{"compound": "CoPtTe4", "space_group": "P2/m", "system": "(100) surface, ending in 2 Te over CoPt", "method": "r2SCAN+rVV10", "surface energy [J/m2]": 0.33}
{"compound": "monoclinic tantalum palladium sulfide Ta2PdS6", "space_group": "C2/m, #12", "system": "(4 0 -1) slab, terminated by S over S, Ta, S and Pd", "method": "r2SCAN+rVV10", "surface energy [J/m2]": 0.33}
{"compound": "Cu0.75Ag2.25PSe4", "space_group": "Pmn21, #31", "system": "chemically disordered alloy", "method": "HSE06", "gaps to the conduction edge at other points (near k = (0, 0, 0.37)) [eV]": 1.71}
{"compound": "triclinic ordered GeSe0.75S0.25", "space_group": "P-1, #2", "system": "Se monovacancy (V_Se), on the 2i (0.3, 0.3, 0.35) site", "method": "r2SCAN+rVV10 with HSE06 band edges", "remark": "further charges may be stable", "unpaired electrons (charge +2)": 0.00, "unpaired electrons (charge 0)": 0.00, "unpaired electrons (charge -1)": 1, "unpaired electrons (charge -2)": 0.00}
{"compound": "orthorhombic Pr(HPO3)(H2PO2)·2H2O", "space_group": "P212121, #19", "system": "(0 1 0) slab, terminated by HO over H", "method": "r2SCAN+rVV10", "remark": "4f levels left out", "filled surface states above valence top [eV]": 0.41, "empty surface states below conduction bottom [eV]": 0.23, "tensile surface stress averaged over directions [N/m]": 0.3}
{"compound": "orthorhombic yttrium cobalt silicide Y2Co3Si5", "space_group": "Ibam, #72", "system": "(0 1 0) slab, terminated by Si over YCo", "method": "r2SCAN", "surface energy [J/m2]": 1.52}
{"compound": "half-Heusler NbRuSb", "space_group": "F-43m", "system": "N on Sb's site, in the growth that favours it most", "method": "r2SCAN with HSE06 band edges", "formation energy with Fermi level in mid gap [eV]": 6.35}
{"compound": "orthorhombic perovskite YGaO3", "system": "Zr at the Y position (Zr_Y), in the growth limit that most favours this defect", "method": "r2SCAN with HSE06 band edges", "remark": "further charges may be stable", "formation energy with Fermi level at valence band top (charge +1) [eV]": -2.76, "formation energy with Fermi level at valence band top (charge 0) [eV]": 2.28}
{"compound": "TiN", "space_group": "Fm-3m", "system": "Ta migration by the vacancy mechanism, rock-salt, on Ti's site, paired with a vacancy of Ti", "method": "r2SCAN", "migration barrier (in all three dimensions) [eV]": 4.84, "top of the highest hop in which the guest moves [eV]": 4.84}
{"compound": "monoclinic MgSO4·H2O", "space_group": "C2/c, #15", "system": "N at the O position (N_O), 8f (0.2, 0.48, 0.85), growth conditions giving the lowest defect formation energy", "method": "r2SCAN with HSE06 band edges", "remark": "further charges may be stable", "formation energy with Fermi level at valence band top (charge 0) [eV]": 3.71, "formation energy with Fermi level at valence band top (charge -1) [eV]": 6.29}
{"compound": "rhombohedral lanthanum titanium oxide La4Ti3O12", "space_group": "R-3, #148", "system": "(0001) slab, terminated by La over 3 O, from the bulk band edges", "method": "HSE06", "ionization energy [eV]": 6.18}
{"compound": "monoclinic La5Si2BO13", "space_group": "Pm, #6", "system": "(0 1 0) slab, terminated by a half-occupied layer of La over 2 O", "method": "r2SCAN", "mean surface energy [J/m²]": 0.91, "mean tensile surface stress averaged over directions [N/m]": 0.7}